DFT results

bare CoSi₂(111) slab whose topmost trilayer is Si–Co–Si, S atom (bonded to 2 O, and to Co of the surface) of intact adsorbed SO2, coverage 0.91 per nm² | RPBE ΔSCF on r2SCAN+rVV10 geometries (remark: its lab check passed, but had no case like this) | S 2p3/2 binding energy (referenced to the Fermi level, calibrated to one measured line): 164.86 eV